Simulation summary

PbSnSTe in No. 160, (0001) in-plane biaxial strain of -0.5%
functional: MACE-MPA-0 (machine-learned potential)
volume: 30.5 Å³/atom

Ba3ZrPbSnO9 in No. 38
functional: DFT (PBE)
remark: doubtful
hole effective mass (harmonic mean over directions): 1.279 m_0

Zn2SiO4-II, ε_[001] = +3.6%, uniaxial
functional: DFT (PBEsol)
average transverse strain: -1.524 %

Al2PAs in No. 156
functional: GW (G0W0 from PBE)
calculated energy gap: 2.32 eV